α-cristobalite SiO$_2$(101) with a single-silanol density of 4.9 nm⁻², loss peak (mostly the B-O stretch of O bonded to B and Si) in the infrared difference spectrum (after less before, reacting groups only, field normal to the surface, 20 cm-1 line width) of the step B-O-H* + Hf(NMe2)4 → B-O-Hf(NMe2)3* + HNMe2 (earlier: BCl3 binds at O-H and loses Cl as HCl, then H2O replaces the grafted group's Cl with OH, releasing HCl (twice)), 1.6 nm² cell
functional: r²SCAN+rVV10
remark: such values missed their lab check in r2SCAN+rVV10; the product may have lower forms
ν̃_harm: 1428 cm⁻¹